{"formula": "Y4SiPTeSe", "sg": "P2/m", "xc": "revTPSS", "remark": "doubtful: it includes the strain energy of another functional's geometry", "ΔE_mix vs. P2/m Y4SiPSe2 and P2/m Y4SiPTe2 [meV/atom]": 14.67}